## H6 Na2 Pt1 (Fm-3m), under biaxial strain of +2% in the (001) plane
PET-OMat-S+D3(BJ) (machine-learned potential) results
strain energy: 1.292 meV/atom
mean in-plane stress (negative in compression): 0.995 GPa